## Mo4Se7Te, 2D slab
DFT-r2SCAN results
remark: doubtful: the cell and its end members may not have kept one structure
mixing energy relative to isostructural MoSe2 and MoTe2 sheets: 5.314 meV per atom

## zincblende AlN, (110) slab, 6.2 Å film
HSE06@PBE results
ionization potential (IP): 6.7 eV
expt.: AlN (P63mc): ionisation energy = 9.5 eV (air-exposed epitaxial film, unchanged after sputter and anneal, synchrotron ARUPS)

## hcp Y, neutral H at an interstitial site, 36-atom cell
DFT (LDA) results
density of electronic states g(E) within roughly 0.4 eV on either side of the Fermi level: 1.634 states/eV per atom

## GaSb-I, (110) slab, 4.3 Å film
HSE06@PBE results
ionization potential (IP): 5.1 eV
expt.: ionisation energy = 4.79 eV (single crystal, (110) face, 1x1 surface)

## HfTaO4 (space group P4/mmm)
DFT-PBEsol results
remark: doubtful
density of electronic states g(E) within roughly 0.4 eV on either side of the Fermi level: 0.550 states/eV per atom

## rutile-type O2Zr, (001) slab, 8.1 Å film
DFT-PBEsol results
ionization potential (IP): 5.2 eV

## Mg2Sn2As3 (space group R3m), (11-20) surface, 6.1 Å film
DFT-r2SCAN results
vacuum work function: 4.4 eV

## hexagonal Sc2Si3Y2 (space group P-6m2, No. 187), (11-20) slab, 11.8 Å film
DFT-PBE results
remark: doubtful: it includes the strain energy of another functional's geometry
surface energy per unit area: 1.1 J/m²

## monoclinic HfPtS2Se2 (space group Pm, No. 6), neutral vacancy on the S sublattice (next to 1 Hf and 2 Pt), 24-atom cell, from the pure elements
SevenNet-0 (machine-learned potential) results
remark: doubtful: it includes the strain energy of another functional's geometry
E_form: 0.7 eV

## trigonal CdS2Zn (space group P3m1, No. 156), (11-20) slab, 7.9 Å film
DFT (LDA) results
remark: doubtful: it includes the strain energy of another functional's geometry
surface energy per unit area: 0.5 J/m²

## RbLi2H3 (space group P-3m1), (11-20) surface, 8.3 Å film
DFT-HSE06 results
remark: doubtful: the cells may differ in a second way, such as a distortion that only some of them made, so their differences needn't come from the stated change
EA: 0.8 eV

## h-BN-type MgO, (11-20) slab, 5.3 Å film
HSE06@PBE results
calculated energy band gap: 4.5 eV
expt.: bulk MgO (Fm-3m): band gap = 7.6 eV

## hexagonal close-packed Ti, (0001) slab, 16.2 Å film
DFT-PBEsol results
density of electronic states g(E) within roughly 0.2 eV on either side of the Fermi level: 1.379 states/eV per atom

## C15 Zn2Zr (space group Fd-3m, No. 227), Ti substitutional on Zr, 1 in 8
DFT-PBE results
substitutional energy: 0.3 eV

## cubic GaIn (space group Pm-3m, No. 221), (110) slab, 10.0 Å film
DFT-PBEsol results
average distance from each atom to its closest neighbor: 2.990 Å
distance between the top and bottom atomic planes of the slab: 7.355 Å
smallest interatomic separation: 2.976 Å

## trigonal AlInN2 (space group P3m1, No. 156), (11-20) slab, 5.0 Å film
DFT-PBE results
average distance from each atom to its closest neighbor: 1.918 Å
distance between the top and bottom atomic planes of the slab: 3.622 Å
smallest interatomic separation: 1.821 Å

## Cl5Cr2I, 2D slab
WC results
maximum spin magnetic moment on a single atom: 2.697 μ_B

## orthorhombic Br2Cd3Cl2F2 (space group Fmmm, No. 69)
SevenNet-0 (machine-learned potential) results
remark: doubtful: the cell and its end members may not have kept one structure
mixing enthalpy with respect to I4/mmm Cd3F2Br4 and I4/mmm Cd3F2Cl4: -1.071 meV per atom

## CoWP (space group Pnma), (001) surface, 6.7 Å film
DFT-r2SCAN results
vacuum work function: 4.3 eV

## trigonal F6TiTl2 (space group P-3m1, No. 164)
HSEsol results
calculated energy band gap: 5.1 eV

## monoclinic As2NbSb2Ta (space group Cm, No. 8)
DFT-PBEsol results
crystallographic density Dx: 9.270 g/cm³
average distance from each atom to its closest neighbor: 2.703 Å
unit-cell parameter a: 9.831 Å
b-axis lattice constant: 3.488 Å
lattice parameter c: 14.05 Å
angle β between the conventional lattice vectors a and c: 97.03 deg

## TiSi3C4 (space group P3m1), (11-20) surface, 6.3 Å film
DFT-PBEsol results
calculated energy band gap: 1.1 eV

## Sr2PH (space group P3m1), (11-20) surface, 4.4 Å film
DFT-PBE results
calculated energy band gap: 1.4 eV

## In2SSe2 (space group Cm), sheet, 1 layer
HSE06@PBE results
calculated Eg (direct): 1.661 eV

## GaAl4As4Sb (space group R3m), neutral Ga-on-Al antisite (site 3 of 4), 40-atom cell, from the pure elements
PET-MAD-S 1.6 (machine-learned potential) results
E_form: 0.3 eV

## orthorhombic AsIn3Sb2 (space group Imm2, No. 44), (010) slab, 20.3 Å film
PBE+D3(BJ) results
remark: doubtful: the gap is so narrow that the bands may be crossed or inverted
calculated Eg (direct): 0.123 eV

## orthorhombic PdSe2 (space group Pbca, No. 61)
r2SCAN+rVV10 results
density of electronic states g(E) within roughly 0.4 eV on either side of the Fermi level: 0.550 states/eV per atom

## Sn2Si (space group Imma), Al substituting for Sn (next to 4 Sn), 1 in 20
DFT-PBE results
remark: doubtful: it relaxed to a cell whose proportions differ from the given one's by over 8%
density of electronic states g(E) within roughly 0.4 eV on either side of the Fermi level: 0.176 states/eV per atom

## LaGe2TaO8 (space group I-4m2)
DFT-HSE06 results
calculated energy band gap: 4.6 eV

## SiC3 (space group P-4m2)
DFT-PBEsol results
Hill-averaged shear modulus GH: 262.9 GPa
E_Hill: 606.0 GPa
Poisson's ratio (Voigt–Reuss–Hill average): 0.153
longitudinal wave velocity of the polycrystalline aggregate: 13.84 km s⁻¹
isotropic aggregate VS: 8.860 km s⁻¹
Debye temperature ΘD from the average sound velocity: 1452 K

## Tl2ClBr (space group R-3m), (11-20) surface, 4.5 Å film
DFT-HSE06 results
calculated Eg (direct): 4.558 eV

## monoclinic AsNiSe3 (space group C2/m, No. 12)
DFT-PBE results
remark: doubtful: it includes the strain energy of another functional's geometry
ΔHf: -0.1 eV atom⁻¹